Simulation summary

[r²SCAN with half a core hole] amorphous In-Ga-Zn-O (In:Ga:Zn = 2:2:1), O atom (neighbours Zn at 1.89 Å (which has 4 O), In at 2.05 Å (6 O), In at 2.12 Å (6 O)), defect-free, quenched sample 3, 1 eV broadening, energy scale calibrated to ZnO's measured peak (remark: not checked against measurements; a learned potential made the glass): peak cross-section of the O K-edge absorption (1st of 3 peaks) = 1.10 Mb, peak cross-section of the O K-edge absorption (2nd of 3 peaks) = 0.82 Mb, peak cross-section of the O K-edge absorption (3rd of 3 peaks) = 0.60 Mb
[r²SCAN with a full core hole] InGaZnO₄ (amorphous, quench rate = 3 K/ps), O atom (of a hydroxyl; neighbours In at 2.12 Å (which has 6 O), In at 2.14 Å (6 O); H at 0.980 Å; 0.98 Å from the defect) at interstitial H (charge +1; as a hydroxyl; nearest metals Ga at 2.5 Å, Ga at 2.5 Å, In at 2.7 Å, In at 2.7 Å and In at 3.0 Å), 1 eV broadening, energy scale calibrated to ZnO's measured peak (remark: not checked against measurements; a learned potential made the glass): peak cross-section of the O K-edge absorption (1st of 2 peaks) = 1.06 Mb, peak cross-section of the O K-edge absorption (2nd of 2 peaks) = 1.12 Mb
[r²SCAN with half a core hole] amorphous In-Ga-Zn oxide (In:Ga:Zn = 1:3:6), O atom (neighbours Ga at 1.84 Å (which has 4 O), Ga at 1.87 Å (4 O), In at 2.09 Å (5 O)), defect-free, quenched sample 2, 1 eV broadening, energy scale calibrated to ZnO's measured peak (remark: not checked against measurements; a learned potential made the glass): peak cross-section of the O K-edge absorption (1st of 3 peaks) = 0.78 Mb, peak cross-section of the O K-edge absorption (2nd of 3 peaks) = 1.44 Mb, peak cross-section of the O K-edge absorption (3rd of 3 peaks) = 0.39 Mb
[r²SCAN with half a core hole] amorphous In-Ga-Zn-O (In:Ga:Zn = 1:1:4), O atom (of a hydroxyl; neighbours Zn at 1.99 Å (which has 4 O), Zn at 2.04 Å (5 O), Zn at 2.14 Å (5 O); H at 0.984 Å; 0.98 Å from the defect) at interstitial H (charge +1; as a hydroxyl; nearest metals Zn at 2.3 Å, Zn at 2.4 Å, Zn at 2.4 Å, Zn at 2.6 Å and Zn at 2.7 Å), 1 eV broadening, energy scale calibrated to ZnO's measured peak (remark: not checked against measurements; a learned potential made the glass; includes a lasting rearrangement of the glass): peak cross-section of the O K-edge absorption (1st of 2 peaks) = 1.54 Mb, peak cross-section of the O K-edge absorption (2nd of 2 peaks) = 0.48 Mb
[LAK with a full core hole on r²SCAN geometries] amorphous In-Ga-Zn-O (In:Ga:Zn = 5:1:6), O atom (neighbours In at 2.12 Å (which has 4 O), In at 2.19 Å (5 O), In at 2.26 Å (4 O), In at 2.46 Å (5 O); 2.33 Å from the defect) at an O vacancy (charge 0; the missing O was bonded to 4 In; nearest metals In at 1.5 Å, In at 2.1 Å, In at 2.2 Å, In at 2.6 Å and Zn at 3.7 Å), 1 eV broadening, energy scale calibrated to ZnO's measured peak (remark: not checked against measurements; a learned potential made the glass): peak cross-section of the O K-edge absorption (1st of 3 peaks) = 1.01 Mb, peak cross-section of the O K-edge absorption (2nd of 3 peaks) = 0.69 Mb, peak cross-section of the O K-edge absorption (3rd of 3 peaks) = 0.84 Mb
[r²SCAN with a full core hole] amorphous Ga₂O₃ (a-Ga₂O₃), O atom (neighbours Ga at 1.81 Å (which has 4 O), Ga at 1.81 Å (4 O); 2.89 Å from the defect) at an O vacancy (charge 0; the missing O was bonded to 3 Ga; nearest metals Ga at 1.4 Å, Ga at 1.5 Å, Ga at 2.3 Å, Ga at 3.2 Å and Ga at 3.6 Å), 1 eV broadening, energy scale calibrated to ZnO's measured peak (remark: not checked against measurements; a learned potential made the glass): peak cross-section of the O K-edge absorption (1st of 4 peaks) = 1.15 Mb, peak cross-section of the O K-edge absorption (2nd of 4 peaks) = 0.98 Mb, peak cross-section of the O K-edge absorption (3rd of 4 peaks) = 0.35 Mb, peak cross-section of the O K-edge absorption (4th of 4 peaks) = 0.45 Mb
[LAK with a full core hole on r²SCAN geometries] amorphous In-Ga-Zn oxide (In:Ga:Zn = 10:1:1), O atom (neighbours In at 2.07 Å (which has 5 O), In at 2.15 Å (6 O), In at 2.19 Å (6 O)), defect-free, quenched sample 2, 1 eV broadening, energy scale calibrated to ZnO's measured peak (remark: not checked against measurements; a learned potential made the glass): peak cross-section of the O K-edge absorption (1st of 3 peaks) = 0.86 Mb, peak cross-section of the O K-edge absorption (2nd of 3 peaks) = 0.73 Mb, peak cross-section of the O K-edge absorption (3rd of 3 peaks) = 0.63 Mb
[r²SCAN with half a core hole] amorphous In-Zn-O with In:Zn = 1:1, O atom (neighbours Zn at 1.93 Å (which has 4 O), Zn at 1.97 Å (3 O), In at 2.18 Å (5 O), In at 2.34 Å (5 O); 2.77 Å from the defect) at an O vacancy (charge 0; the missing O was bonded to 2 In and 1 Zn; nearest metals Zn at 1.7 Å, In at 1.7 Å, In at 2.1 Å, In at 3.2 Å and In at 3.4 Å), 1 eV broadening, energy scale calibrated to ZnO's measured peak (remark: not checked against measurements; a learned potential made the glass): peak cross-section of the O K-edge absorption (1st of 3 peaks) = 0.94 Mb, peak cross-section of the O K-edge absorption (2nd of 3 peaks) = 1.00 Mb, peak cross-section of the O K-edge absorption (3rd of 3 peaks) = 0.64 Mb
[r²SCAN with a full core hole] amorphous In-Ga-Zn-O (In:Ga:Zn = 2:1:2), O atom (of a hydroxyl; neighbours Ga at 1.88 Å (which has 4 O), Zn at 2.03 Å (4 O), Zn at 2.14 Å (6 O); H at 1.020 Å; 1.02 Å from the defect) at interstitial H (charge +1; as a hydroxyl; nearest metals Ga at 2.3 Å, Ga at 2.3 Å, Zn at 2.7 Å, In at 2.8 Å and Zn at 3.0 Å), 1 eV broadening, energy scale calibrated to ZnO's measured peak (remark: not checked against measurements; a learned potential made the glass): peak cross-section of the O K-edge absorption (1st of 3 peaks) = 1.35 Mb, peak cross-section of the O K-edge absorption (2nd of 3 peaks) = 1.81 Mb, peak cross-section of the O K-edge absorption (3rd of 3 peaks) = 0.44 Mb
[LAK with a full core hole on r²SCAN geometries] amorphous In-Ga-Zn-O (In:Ga:Zn = 4:2:3), O atom (neighbours Ga at 1.84 Å (which has 4 O), Zn at 1.87 Å (4 O), In at 2.09 Å (6 O)), defect-free, quenched sample 2, 1 eV broadening, energy scale calibrated to ZnO's measured peak (remark: not checked against measurements; a learned potential made the glass): peak cross-section of the O K-edge absorption (1st of 3 peaks) = 0.93 Mb, peak cross-section of the O K-edge absorption (2nd of 3 peaks) = 0.93 Mb, peak cross-section of the O K-edge absorption (3rd of 3 peaks) = 0.77 Mb
[LAK with a full core hole on r²SCAN geometries] amorphous In-Ga-O with In:Ga = 3:1, O atom (of a hydroxyl; neighbours In at 2.13 Å (which has 6 O), In at 2.27 Å (6 O), In at 2.30 Å (6 O); H at 1.003 Å; 1.0 Å from the defect) at interstitial H (charge +1; as a hydroxyl; nearest metals In at 2.5 Å, In at 2.7 Å, In at 2.7 Å, In at 2.9 Å and In at 3.0 Å), 1 eV broadening, energy scale calibrated to ZnO's measured peak (remark: not checked against measurements; a learned potential made the glass; includes a lasting rearrangement of the glass): peak cross-section of the O K-edge absorption (1st of 2 peaks) = 0.97 Mb, peak cross-section of the O K-edge absorption (2nd of 2 peaks) = 1.44 Mb
[r²SCAN with half a core hole] amorphous In-Ga-Zn-O (In:Ga:Zn = 1:1:2), O atom (neighbours Ga at 1.83 Å (which has 4 O), Ga at 1.84 Å (4 O), In at 2.21 Å (6 O)), defect-free, quenched sample 1, 1 eV broadening, energy scale calibrated to ZnO's measured peak (remark: not checked against measurements; a learned potential made the glass): peak cross-section of the O K-edge absorption (1st of 2 peaks) = 1.19 Mb, peak cross-section of the O K-edge absorption (2nd of 2 peaks) = 0.87 Mb
[r²SCAN with a full core hole] amorphous In-Ga-Zn-O (In:Ga:Zn = 2:1:1), O atom (neighbours Zn at 1.97 Å (which has 5 O), In at 2.10 Å (5 O), In at 2.21 Å (5 O), In at 2.48 Å (5 O)), defect-free, quenched sample 4, 1 eV broadening, energy scale calibrated to ZnO's measured peak (remark: not checked against measurements; a learned potential made the glass): peak cross-section of the O K-edge absorption (1st of 4 peaks) = 0.93 Mb, peak cross-section of the O K-edge absorption (2nd of 4 peaks) = 0.87 Mb, peak cross-section of the O K-edge absorption (3rd of 4 peaks) = 0.52 Mb, peak cross-section of the O K-edge absorption (4th of 4 peaks) = 0.58 Mb
[LAK with a full core hole on r²SCAN geometries] amorphous In-Ga oxide (In:Ga = 1:1), O atom (neighbours Ga at 1.95 Å (which has 5 O), In at 2.08 Å (5 O), In at 2.27 Å (6 O), In at 2.39 Å (6 O)), defect-free, quenched sample 2, 1 eV broadening, energy scale calibrated to ZnO's measured peak (remark: not checked against measurements; a learned potential made the glass): peak cross-section of the O K-edge absorption (1st of 3 peaks) = 1.04 Mb, peak cross-section of the O K-edge absorption (2nd of 3 peaks) = 0.77 Mb, peak cross-section of the O K-edge absorption (3rd of 3 peaks) = 0.60 Mb
[r²SCAN with a full core hole] amorphous In₂O₃ (a-In₂O₃), O atom (neighbours In at 2.08 Å (which has 5 O), In at 2.18 Å (6 O), In at 2.20 Å (5 O)), defect-free, quenched sample 1, 1 eV broadening, energy scale calibrated to ZnO's measured peak (remark: not checked against measurements; a learned potential made the glass): peak cross-section of the O K-edge absorption (1st of 2 peaks) = 1.14 Mb, peak cross-section of the O K-edge absorption (2nd of 2 peaks) = 0.59 Mb
[r²SCAN with half a core hole] amorphous In-Ga-Zn-O (In:Ga:Zn = 3:1:2), O atom (neighbours Zn at 1.98 Å (which has 4 O), In at 2.13 Å (6 O), In at 2.19 Å (6 O), In at 2.23 Å (5 O)), defect-free, quenched sample 2, 1 eV broadening, energy scale calibrated to ZnO's measured peak (remark: not checked against measurements; a learned potential made the glass): peak cross-section of the O K-edge absorption (the only peak) = 1.17 Mb
[r²SCAN with a full core hole] amorphous In-Ga-Zn-O (In:Ga:Zn = 1:3:2), O atom (neighbours Ga at 1.88 Å (which has 4 O), Ga at 1.91 Å (4 O), Ga at 1.96 Å (5 O)), defect-free, quenched sample 4, 1 eV broadening, energy scale calibrated to ZnO's measured peak (remark: not checked against measurements; a learned potential made the glass): peak cross-section of the O K-edge absorption (1st of 3 peaks) = 0.98 Mb, peak cross-section of the O K-edge absorption (2nd of 3 peaks) = 1.15 Mb, peak cross-section of the O K-edge absorption (3rd of 3 peaks) = 0.37 Mb
[r²SCAN with half a core hole] amorphous In-Ga-Zn-O (In:Ga:Zn = 1:2:1), O atom (neighbours Ga at 1.83 Å (which has 4 O), Zn at 1.99 Å (4 O), In at 2.13 Å (5 O)), defect-free, quenched sample 2, rearranged to a lower form, 1 eV broadening, energy scale calibrated to ZnO's measured peak (remark: not checked against measurements; a learned potential made the glass): peak cross-section of the O K-edge absorption (the only peak) = 1.43 Mb
[r²SCAN with half a core hole] amorphous In-Ga-Zn oxide (In:Ga:Zn = 4:1:1), O atom (neighbours In at 2.10 Å (which has 6 O), In at 2.11 Å (5 O), Zn at 2.14 Å (4 O), In at 2.18 Å (4 O); 2.7 Å from the defect) at an O vacancy (charge 0; the missing O was bonded to 3 In and 1 Zn; nearest metals Zn at 1.9 Å, In at 2.0 Å, In at 2.1 Å, In at 2.3 Å and In at 3.7 Å), 1 eV broadening, energy scale calibrated to ZnO's measured peak (remark: not checked against measurements; a learned potential made the glass; it may ionize in a larger cell): peak cross-section of the O K-edge absorption (1st of 4 peaks) = 0.93 Mb, peak cross-section of the O K-edge absorption (2nd of 4 peaks) = 0.79 Mb, peak cross-section of the O K-edge absorption (3rd of 4 peaks) = 0.76 Mb, peak cross-section of the O K-edge absorption (4th of 4 peaks) = 0.58 Mb
[LAK with a full core hole on r²SCAN geometries] amorphous In-Ga-Zn oxide (In:Ga:Zn = 3:1:1), O atom (neighbours In at 2.24 Å (which has 6 O), In at 2.28 Å (5 O), In at 2.32 Å (6 O), Zn at 2.32 Å (5 O), In at 2.38 Å (6 O)), defect-free, quenched sample 3, 1 eV broadening, energy scale calibrated to ZnO's measured peak (remark: not checked against measurements; a learned potential made the glass): peak cross-section of the O K-edge absorption (1st of 2 peaks) = 0.96 Mb, peak cross-section of the O K-edge absorption (2nd of 2 peaks) = 0.88 Mb
[r²SCAN with a full core hole] amorphous In-Zn-O with In:Zn = 1:3, O atom (neighbours Zn at 1.91 Å (which has 4 O), Zn at 1.93 Å (4 O), Zn at 2.00 Å (4 O), In at 2.11 Å (6 O)), defect-free, quenched sample 3, 1 eV broadening, energy scale calibrated to ZnO's measured peak (remark: not checked against measurements; a learned potential made the glass): peak cross-section of the O K-edge absorption (1st of 2 peaks) = 0.82 Mb, peak cross-section of the O K-edge absorption (2nd of 2 peaks) = 1.31 Mb